First-principles data

At the r2SCAN meta-GGA level, Lu6P3As2Bi (space group C2/m) shows a volume per atom of 23.1 Å3/atom.